DFT results

Cd8Se3Te5 in Pm, -3.6% uniaxial strain along [010] by r2SCAN meta-GGA → volume per atom 32.4 A^3/atom